Calculated properties

compound & symmetry & system & method & remark & result & expt. \\
\hline
Al2FeCa2O6 & #1 & - & PBE+U & - & a 5.318 Å; length of lattice vector b 5.520 Å; unit cell dimension c 9.956 Å & - \\
SnSSe & #160 & lattice parameters set to WSSe values & rev-vdW-DF2 & - & density of states within about 0.2 eV of the Fermi energy 0.589 states/eV per atom; ⟨v_F⟩ 7.024 10⁵ m/s & - \\
Co3RuSi8 & #65 & - & PBEsol & - & density of states within about 0.4 eV of the Fermi energy 0.400 states/eV per atom & - \\
zincblende manganese monoarsenide & - & - & LDA & - & net magnetization 1.31 μB/atom & MnAs (phase not stated): saturation moment per atom = 1.7 μB (saturation moment at 0 K) \\
δ-hafnium(III) nitride & - & - & PBE & - & incompressibility 268 GPa & bulk modulus = 306 GPa (rock salt, from single-crystal elastic constants) \\
Al3YN4 & #221 & - & WC & - & effective mass of electrons 0.33 mₑ & - \\
Sn3SeTe2 & #164 & (0001) biaxial strain, ε = -0.75% & PET-OMAD-S (machine-learned potential) & - & E(ε) − E(0) 0.487 meV per atom; mean biaxial stress (tension positive) -0.357 GPa & - \\
Al3Ga3NAs5 & #6 & uniaxial [001] strain of -1.2% & PBEsol & - & density of states within about 0.4 eV of the Fermi energy 0.036 states/eV per atom; E(ε) − E(0) 1.157 meV per atom; axial stress under uniaxial loading (tensile positive) -1.529 GPa & - \\
Sc2SeTe2 & - & 2D form, +3% in-plane uniaxial strain perpendicular to the shortest lattice vector, other dimensions fixed & optB88-vdW & doubtful & E_vac − E_VBM 5.24 eV & - \\
Al5GaSb6 & #6 & - & PET-OMAD-S (machine-learned potential) & - & average volume per atom 29.0 Å³ per atom & - \\
AuBiSn2O6 & Pmm2 & - & HSE06@PBE & - & theoretical direct band gap 1.518 eV & - \\
AuLiI4 & #14 & (001) biaxial strain, ε = +1% & HSE06@PBE & - & theoretical direct band gap 1.136 eV & - \\
ordered Sn0.5Ge0.5O2 & #44 & - & r2SCAN & - & configurational energy (Cmmm ordering taken as zero) -0.961 meV per atom & - \\
La2CdGeO6 & P4/mmm & - & PBE & doubtful & density of states within about 0.2 eV of the Fermi energy 0.152 states/eV per atom & - \\
NbMoN2 & #156 & pressure: 10 GPa & LDA & - & density of states within about 0.4 eV of the Fermi energy 0.403 states/eV per atom & - \\
Rh2BaP2 & #139 & - & PBEsol & - & density of states within about 0.2 eV of the Fermi energy 0.645 states/eV per atom & - \\
Sn2Mg2SiO8 & #12 & - & MACE-MPA-0 (machine-learned potential) & - & E_form -2.22 eV per atom & - \\
TaFeO2S2 & #10 & - & PBEsol & - & average volume per atom 14.5 Å³ per atom & - \\
ordered Ta0.5Nb0.5P & #25 & - & PET-MAD-S 1.6 (machine-learned potential) & - & average volume per atom 15.9 Å³ per atom & - \\
SnCrCuS4 & #74 & +3% [100]/[001] shear strain & PBEsol+U & - & net magnetization 0.00 μB/atom & - \\
alpha-germanium(II) telluride & #160 & - & optB88-vdW & - & theoretical direct band gap 0.841 eV & - \\
1T-hafnium(IV) selenide & - & - & PBE+D3(BJ) & - & a 3.717 Å; unit cell dimension c 6.087 Å; mass per unit volume 7.668 g/cm3; average distance from each atom to its closest neighbor 2.669 Å & a = 3.745, c = 6.16 Å (hexagonal), density = 7.46 g/cm³ \\
ordered Mg0.5Zn0.5O & #156 & (0001) biaxial strain, ε = -0.5% & PBE & - & average volume per atom 12.2 Å³ per atom & - \\
Li2HSeCl & #74 & - & MACE-MPA-0 (machine-learned potential) & - & Hill-averaged shear modulus G_H 5.55 GPa; Young's modulus (Voigt–Reuss–Hill average) 14.64 GPa; highest Γ-point phonon frequency of the simulation cell 2372 cm^-1; VRH Poisson's ratio 0.320; polycrystalline longitudinal elastic wave velocity v_l 3.224 km s⁻¹; isotropic aggregate V_S 1.659 km s⁻¹ & - \\